Simulation summary

With HSE06 ΔSCF on r2SCAN geometries, we obtain for Cl on Se's site next to interstitial H in zinc-blende ZnSe in F-43m (charge 0, atom: Se with 4 Zn at 2.44 to 2.47 Å, 4.0 Å from the defect) (remark: such values missed their lab check, which had only other elements) a core-level Se 3d binding-energy shift (relative to the perfect crystal) of 0.11 eV.